{"formula": "stannite-type Cu₂ZnGeTe₄", "case": "-4.5% uniaxial strain parallel to [110]", "xc": "GGA-PBEsol", "strain energy per atom [meV atom⁻¹]": 11.64, "uniaxial stress σ (positive in tension) [GPa]": -3.178}
{"formula": "CdZn3S4", "sg": "Amm2", "xc": "Stillinger-Weber (force field)", "atomic volume [Å³/atom]": 21.1}
{"formula": "monoclinic ScYTa₂O₈", "sg": "P2", "xc": "N12", "remark": "doubtful", "CBM effective mass [mₑ]": 2.67}
{"formula": "monoclinic ordered Mg₀.₇₅Zn₀.₂₅Se₀.₂₅Te₀.₇₅", "sg": "Cm", "case": "+0.75% (100) biaxial strain", "xc": "GGA-PBEsol", "lowest zone-center optical phonon frequency (negative if imaginary) [cm-1]": 38.33}
{"formula": "tetragonal ScAgTe₂", "sg": "P4̄2₁m", "xc": "PET-OMat-S (machine-learned potential)", "κl,avg (300 K) [W/(m·K)]": 1.050, "300 K lattice thermal conductivity (LTC) transverse to the c axis [W/(m·K)]": 1.101, "lattice contribution to the c-axis thermal conductivity at room temperature [W/(m·K)]": 0.948, "mean phonon thermal conductivity κph at room temperature, excluding phonon-isotope scattering [W/(m·K)]": 1.052}
{"formula": "rhombohedral magnesium telluride", "sg": "R3m", "expt.": "MgTe (zincblende, F-43m): band gap = 3.4 eV (direct, low temperature)", "xc": "r²SCAN0", "remark": "doubtful: the k-mesh, or the interpolation on it, may be too coarse", "computed smallest direct gap [eV]": 4.258}
{"formula": "rhombohedral AgCuBr₆", "sg": "R3̄", "xc": "rSCAN", "electronic density of states near the Fermi level (within about 0.2 eV) [states/eV per atom]": 1.027}
{"formula": "hexagonal MgMoN₂", "sg": "P6₃/mmc", "case": "under biaxial strain of +2.4% in the (112̄0) plane, other dimensions fixed", "xc": "r2SCAN meta-GGA", "strain energy per atom [meV atom⁻¹]": 21.02, "half-trace of the in-plane stress tensor (compression negative) [GPa]": 13.96}
{"formula": "rhombohedral ordered In₀.₈Al₀.₂As₀.₈Sb₀.₂", "sg": "R3m", "xc": "PET-OMat-S (machine-learned potential)", "ΔHf [eV per atom]": -0.23}
{"formula": "tetragonal NbCu₃", "sg": "P4/mmm", "xc": "PET-OMAD-S (machine-learned potential)", "stiffness matrix element C44 [GPa]": 99.58, "polycrystalline Poisson's ratio ν (Hill average)": 0.342, "vL (polycrystal) [km/s]": 4.938, "aggregate shear-wave velocity VS [km/s]": 2.421, "ΘD (elastic) [K]": 344.5}
{"formula": "Ag2GeCdCl6", "sg": "R3", "xc": "GW (G0W0 from r²SCAN)", "computed energy band gap [eV]": 4.20}
{"formula": "Ru2AlSi", "sg": "Fm-3m", "xc": "GGA-PBEsol", "lowest zone-center optical phonon frequency (negative if imaginary) [cm-1]": 194.9}